Simulation summary

Formula	Symmetry	Case	Functional	Remark	Result
gaseous GaFBr	-	name: bromofluorogallium	G0W0@ωB97X-D3(BJ)//ωB97X-D3(BJ)	not checked against measurements	binding energy of occupied level 1, counted from the highest, with levels of like energy grouped 9.5 eV; binding energy of occupied level 2, counted from the highest, with levels of like energy grouped 11.4 eV; binding energy of occupied level 3, counted from the highest, with levels of like energy grouped 12.9 eV; binding energy of occupied level 4, counted from the highest, with levels of like energy grouped 13.7 eV; binding energy of occupied level 5, counted from the highest, with levels of like energy grouped 14.4 eV; binding energy of occupied level 6, counted from the highest, with levels of like energy grouped 14.5 eV
amorphous In-Ga-Zn oxide (In:Ga:Zn = 1:4:1)	-	Ga atom (bonded to 4 O; 3.05 Å from the defect) at an O vacancy (charge +2; the missing O was bonded to 3 Ga; nearest metals Ga at 2.3 Å, Ga at 2.3 Å, Ga at 2.9 Å, Zn at 3.0 Å and Ga at 3.0 Å)	r²SCAN	such values missed their lab check; a learned potential made the glass; includes a lasting rearrangement of the glass	quadrupole interaction constant C_Q of the ⁷¹Ga nucleus -16.8 MHz; ηQ 0.34
monoclinic hafnium(IV) oxide	P2_1/c	Al_Hf-Nb_Hf pair, charge -1, spin 1/2, about C1 symmetry, nucleus: O with 1 Al at 2.10 Å, 2 Hf at 2.15 to 2.35 Å and 1 Nb at 2.24 Å, 2.24 Å from the atom with the most spin	r²SCAN on HSE06 geometries	-	∫(ρ↑ − ρ↓) dV over the atom's Voronoi cell 0.024 electrons
BN	F-43m	Na on B's site, charge -2	PBEsol (partly with r²SCAN force constants) + T-matrix	not checked against measurements; the defect's scattering is probably a little low; a charged defect's resonance can depend on the cell's size	ν_res, lowest resonant scattering frequency of phonons, sharp or broad, from phase shifts 7.6 THz
initially adsorbate-free Cu(111) slab with Cl added at an areal density of 9.1 nm⁻²	-	recoil ejection of Cu from the surface, Cu given 7.485 eV along the outward surface normal, 9 Cu-Cu and 3 Cu-Cl bonds to the rest of the surface, Δz = 1.60 Å below the highest atom, 0.66 nm² cell, 0 K, single run	r²SCAN molecular dynamics	-	normal component of the Cu kinetic energy after 10.59 fs 7.21 eV; normal component of the Cu kinetic energy after 22.43 fs 6.28 eV; normal component of the Cu kinetic energy after 35.12 fs 5.71 eV; normal component of the Cu kinetic energy after 45.98 fs 5.53 eV; normal component of the Cu kinetic energy after 59.4 fs 4.99 eV; normal component of the Cu kinetic energy after 71.32 fs 4.25 eV
an extra Ge atom in amorphous W36Si14N50	-	relaxed from the largest voids, mean over sites	PBEsol on r²SCAN geometries	the same calculation in r2SCAN missed its lab check; a learned potential made the glass; the glass settled further at some sites; single hops understate the barrier to diffusion	energy barrier of the most facile single hop 1.08 eV; solution energy at the saddle point of the lowest-barrier hop, relative to bulk Ge 1.39 eV
vacancy of O at the head-to-tail 90° domain wall on (011) in polar orthorhombic (Pca21) Hf0.5Zr0.5O2	-	a twin that exchanges b and c, by the operation (a,c,b), cations ordered in planes that alternate along a, charge 0, defect at (0.25, 0.75, 0.75) of the non-polar parent's cell, 3-fold O site, one defect per 75 Å² of wall	r²SCAN on r²SCAN+rVV10 geometries	not checked against measurements	magnitude of ΔE between the domains on either side of the wall 0.000 eV
hydroxylated anatase TiO2(001), with 4.7 terminal OH per nm²	-	surface O atom (bonded to H and Ti, and to Al of the adsorbate; donating an H bond to O; 0.1 Å below the adsorbate-free surface's top heavy atom) beside the adsorbed product of the step O-H* + AlMe2(OiPr) → O-AlMe(OiPr)* + CH4, coverage 0.78 per nm²	HSE06 ΔSCF on r²SCAN+rVV10 geometries	its lab check passed, but had no case like this; the real surface's full reconstruction is left out; the product may have lower forms	EB(O 1s) (adsorbate-free surface E_vac = 0, calibrated to one experimental line) 537.59 eV; O 1s chemical shift referenced to the substrate's own O 1s line 1.84 eV
β-Si3N4(0001) with 6.0 OH and 6.0 NH per nm²	-	band of the rock of CH3 bonded to N (the 3rd highest in wavenumber of 3 such; 6 modes per cell) at the reacting site after the step O-H* + Hf(NMe2)4 → O-Hf(NMe2)3* + HNMe2, 1.5 nm² cell	r²SCAN+rVV10	such values missed their lab check in r2SCAN+rVV10; the product may have lower forms	intensity-weighted band centre (harmonic) 1080 1/cm; harmonic vibrational frequency upon H-to-D isotopic substitution 830 1/cm
zinc-blende InP	F-43m	interstitial Au, charge +1, no free-carrier scattering, 1e20 defects/cm³	PBEsol (partly with r²SCAN force constants) + T-matrix and Boltzmann transport	the same calculation in r2SCAN missed its lab check on dopants that give free carriers; the defect's scattering is probably a little low; rough, as an atom is too loosely held to be harmonic	average defect scattering rate of 0.5 THz phonons from the force-constant difference alone 0.067 ns⁻¹; average defect scattering rate of 1 THz phonons from the force-constant difference alone 3.7 ns⁻¹; average defect scattering rate of 1.5 THz phonons from the force-constant difference alone 90 ns⁻¹; average defect scattering rate of 2 THz phonons from the force-constant difference alone 68 ns⁻¹; average defect scattering rate of 3 THz phonons from the force-constant difference alone 130 ns⁻¹
dissociation of adsorbed cyclo[C(CCH3)CHCHCHCH] into cyclo[C(CCH2)CHCHCHCH]* and H* on Co/Si-terminated CoSi2(110)	-	-	harmonic transition-state theory on optB88-vdW//rev-vdW-DF2	the same calculation in rev-vdW-DF2 missed its lab check on barriers; the surface itself rearranges	log10(k1/s⁻¹), forward step, T = 200 °C 2.7; log10(k1/s⁻¹), forward step, T = 300 °C 4.4; log10(k1/s⁻¹), forward step, T = 400 °C 5.6
amorphous Ga-Zn oxide (Ga:Zn = 1:2)	-	O atom (bonded to 2 Ga and 1 Zn; 3.20 Å from the defect) at interstitial H (charge +1; as a hydroxyl; nearest metals Ga at 2.3 Å, Zn at 2.4 Å, Ga at 2.4 Å, Ga at 2.6 Å and Zn at 2.7 Å)	r²SCAN	not checked against measurements; a learned potential made the glass; without the cell's charged background, about 0.2 eV higher per unit of positive charge; with the core hole its sign may differ	initial-state contribution to the O 1s binding energy shift from the average over O atoms in the defect-free film 0.10 eV; O 1s binding energy shift in the initial-state approximation, relative to the same atom without the defect 0.27 eV
OH/H-terminated Ge(100)-(2×1) (one of each per dimer, all OH on the same side of the dimer row)	-	F atom (in F5W; bonded to W) of the adsorbed product of the step O-H* + WF6 → O-WF5* + HF, adsorbate coverage of 0.78 per nm²	r²SCAN ΔSCF on r²SCAN+rVV10 geometries	its lab check passed, but had no case like this; the product may have lower forms; less sure, as electrons probably drifted into a level that the hole pulls down	EB(F 1s) (adsorbate-free surface E_vac = 0, calibrated to one experimental line) 689.53 eV
TiI4(g) + 2 SiCl4(g) + 6 H2(g) → TiSi2(s) + 8 HCl(g) + 4 HI(g)	-	-	ωB97M-V with measured sublimation enthalpies and rev-vdW-DF2's formation energy of the solid	this method missed its lab check	heat of reaction at 298 K (ΔH) 7.46 eV
hafnium(IV) silicate (HfSiO4)	I4_1/amd	Sn_Hf defect, charge -1, spin 1/2, about D2d symmetry, nucleus: O with 1 Si at 1.61 Å, 1 Hf at 2.08 Å and 1 Sn at 2.39 Å, 2.39 Å from the atom with the most spin, mean of 4 alike	DD-PBE0 on HSE06 geometries	this charge is never the stable one	¹⁷O A_iso -27.6 MHz; uniaxial hyperfine constant b of the oxygen-17 nucleus (A∥ = a + 2b) -6.43 MHz; e²qQ/h for ¹⁷O -3.22 MHz; ∫(ρ↑ − ρ↓) dV over the atom's Voronoi cell 0.044 electrons
clean Ta(110) surface	-	band of the bend of CH bonded to two C and two Ta (mixed with the C-C stretch of CH bonded to two C and Ta; the 5th highest in wavenumber of 9 such; 2 modes per cell) at the reacting site after the step RuCp2 → Ru(C5H5)* + C5H5*, slab model with a cell area of 1.2 nm²	rev-vdW-DF2	not checked against measurements; the product may have lower forms	infrared band strength per cell for out-of-plane polarisation 1.7 km/mol